Computed values

[HISS] V3Ag2 (I4/mmm, tetragonal), on the lattice of Ti3Ag2: electronic density of states near the Fermi level (within about 0.2 eV) = 0.473 states/eV per atom
[vdW-DF] SrPdAgAsSb (P4/nmm, tetragonal), on the lattice of SrPdCuAsSb: electronic density of states near the Fermi level (within about 0.2 eV) = 0.359 states/eV per atom
[optB88-vdW] Ta3Ni (Cmmm), at 8 GPa: electronic density of states near the Fermi level (within about 0.2 eV) = 0.944 states/eV per atom, avg. Fermi velocity vF = 3.916 10⁵ m/s
[PBEsol] BaTi2ZrO6 (P4/mmm, tetragonal): electronic density of states near the Fermi level (within about 0.2 eV) = 0.473 states/eV per atom
[rev-vdW-DF2] TaPCl (Cm, monoclinic), -1% biaxial strain in the (001) plane: electronic density of states near the Fermi level (within about 0.2 eV) = 0.390 states/eV per atom, strain energy Es = 1.822 meV per atom, mean biaxial stress (tension positive) = -1.326 GPa
[r2SCAN] RhAgPtAl5 (P3m1): electronic density of states near the Fermi level (within about 0.2 eV) = 0.183 states/eV per atom
[SCAN+rVV10] HfTa6Nb2 (P-3m1, trigonal): electronic density of states near the Fermi level (within about 0.2 eV) = 1.260 states/eV per atom
[rev-vdW-DF2] Te3As4 (R-3m, rhombohedral), -2.4% biaxial strain in the (0001) plane: electronic density of states near the Fermi level (within about 0.2 eV) = 0.148 states/eV per atom, strain energy Es = 8.950 meV per atom, mean biaxial stress (tension positive) = -2.141 GPa
[PBEsol] Rh5Ag3 (Pmm2, orthorhombic): electronic density of states near the Fermi level (within about 0.2 eV) = 1.405 states/eV per atom
[PBEsol] Pd4Co5Ni (P-6m2, hexagonal): electronic density of states near the Fermi level (within about 0.2 eV) = 1.040 states/eV per atom, spin polarization P close to the Fermi level = -65.10 %, max. atomic spin moment ms = 1.848 μB
[AM05] yttrium monoselenide (Fm-3m, cubic), on the lattice of YS: electronic density of states near the Fermi level (within about 0.2 eV) = 0.433 states/eV per atom, avg. Fermi velocity vF = 9.409 10⁵ m/s
[MGGAC] PtAgCuAl (Pmmm, orthorhombic): electronic density of states near the Fermi level (within about 0.2 eV) = 0.350 states/eV per atom, avg. Fermi velocity vF = 7.583 10⁵ m/s
[WC] W2RuCo (P4/mmm, tetragonal): electronic density of states near the Fermi level (within about 0.2 eV) = 0.835 states/eV per atom, avg. Fermi velocity vF = 4.931 10⁵ m/s
[LDA] Sc2InN (R-3m, rhombohedral): electronic density of states near the Fermi level (within about 0.2 eV) = 0.540 states/eV per atom, avg. Fermi velocity vF = 4.323 10⁵ m/s
[PBEsol] MnNi7 (Im-3m): electronic density of states near the Fermi level (within about 0.2 eV) = 1.533 states/eV per atom, spin polarization P close to the Fermi level = -46.49 %, max. atomic spin moment ms = 3.224 μB
[r2SCAN] V (Fm-3m): electronic density of states near the Fermi level (within about 0.2 eV) = 1.515 states/eV per atom, avg. Fermi velocity vF = 3.634 10⁵ m/s, energy relative to bcc = 236.3 meV per atom